DFT results

DFT-PBEsol predicts that rhombohedral graphite (C) (input structure: variant 2 in space group R-3m) (remark: doubtful: it includes the strain energy of another functional's geometry) has an energy relative to the R-3m (form 1) phase of -1.86 meV atom⁻¹.